Simulation summary

Task: estimate the r2SCAN result for hexagonal ScCoGe in #189.
Answer: slope of ln(magnetic moment) vs. ln(volume) 1.50 and bulk modulus (K) 116 GPa

Task: estimate the r2SCAN result for orthorhombic Sr₃Pt₄Ga₄ in #71.
Answer: electron occupation of the 5d subshell per platinum atom 9.2, mean energy of the filled platinum 5d states measured from the Fermi level -3.32 eV, electron occupation of the 4s subshell per gallium atom 1.4, mean energy of the filled gallium 4s states measured from the Fermi level -6.51 eV, electron occupation of the 4p subshell per gallium atom 2.3 and mean energy of the filled gallium 4p states measured from the Fermi level -2.97 eV

Task: estimate the r2SCAN result for the 119Sn Mössbauer effect in monoclinic YAu₂Sn₂ in #11.
Answer: site-averaged isomer shift δIS (CaSnO₃ or SnO₂ reference) 2.15 mm/s

Task: estimate the r2SCAN result for monoclinic Hf₂TiNiPd₃As₄ in #6.
Answer: average Bader volume of Hf 13.5 Å3, average Bader volume of Ti 10.7 Å3, average Bader volume of Ni 12.8 Å3, average Bader volume of Pd 17.8 Å3 and average Bader volume of As 20.5 Å3

Task: estimate the r2SCAN shifted to the HSE06 gap result for monoclinic Cu₂B₂Se₃S in #5.
Answer: calculated blueshift of the absorption onset from the bandgap 0.71 eV, absorption threshold for vertical transitions at α = 10 μm⁻¹ 3.50 eV, 589 nm absorption coefficient due to k-conserving transitions 0.00 per μm and photovoltaic efficiency limit of a 0.5 μm film from direct optical transitions 3.4 %

Task: estimate the r2SCAN result for monoclinic Ca₂AgSn₃ in #8.
Answer: optical dielectric constant (real part, 633 nm) 0.15 and ε″(633 nm) 23

Q: What does r2SCAN give for HfZr5P6 in C2/m?
A: The unscreened free-electron (Drude) plasma energy is 6.09 eV, the smallest principal Drude plasma energy ħω_p is 5.91 eV, the lowest-energy plasmon is 18.99 eV, the localized surface plasmon resonance quality factor −ε1/ε2 at 633 nm is 0.10, the solar absorptance αs (opaque) is 39 % and the light transmittance τv of a 10 nm layer is 44 %.

Q: What does r2SCAN give for tetragonal LaVON in #129?
A: The imaginary dielectric function ε2 (interband only) at 3 eV is 3.3 and the imaginary dielectric function ε2 (interband only) at 5 eV is 3.8.

Task: estimate the r2SCAN shifted to the HSE06 gap result for monoclinic LiBiW₂O₈ in #13.
Answer: 589 nm refractive index along an indicatrix axis inclined at 7° to a 2.28, b-axis refractive index at 589 nm 2.29 and refractive index n for 589 nm light polarised almost normal to the a–b plane 2.44

Q: What does HSE06 give for BiPCl in C2/m?
A: The calculated electronic band gap is 1.04 eV.

Task: estimate the r2SCAN result for monoclinic Nb₂W₅Mo₅ in #12 (remark: metallic, and in good metals electrons carry most of the heat).
Answer: Pugh's ductility index (B/G) 2.15, speed of longitudinal sound waves 5.73 km/s, transverse speed of sound 3.07 km/s, average elastic wave velocity vm 3.43 km/s, Debye temperature θD 405 K and minimum lattice thermal conductivity 1.0 W/(m K)

Q: What does r2SCAN give for monoclinic Ba₃P₁₄ in #14?
A: The slope of Eg versus pressure is -68.8 meV/GPa, the calculated ∂Eg/∂(ln V) is 1.53 eV, the calculated derivative of the smallest direct gap with respect to ln V is 1.92 eV and the bulk modulus (K) is 22.3 GPa.

Task: estimate the r2SCAN result for Pd9AuSb2 in P4/mmm.
Answer: mean imaginary dielectric constant ε₂ due to interband transitions at wavelengths of 800 to 2500 nm 60

Q: What does r2SCAN give for tetragonal LiCePO in #129?
A: The me* is 17.00 m_0.

Q: What does r2SCAN give for CaCoRuB2 in I-4m2?
A: The R(450 nm) is 32 %, the R(550 nm) is 40 %, the R(633 nm) is 36 % and the R(650 nm) is 36 %.

Task: estimate the r2SCAN result for tetragonal Fe₃NiAl₄ in #123.
Answer: unscreened free-electron (Drude) plasma energy 3.18 eV, smallest principal Drude plasma energy ħω_p 2.97 eV, lowest-energy plasmon 18.19 eV, localized surface plasmon resonance quality factor −ε1/ε2 at 633 nm 0.10, solar absorptance αs (opaque) 43 % and light transmittance τv of a 10 nm layer 27 %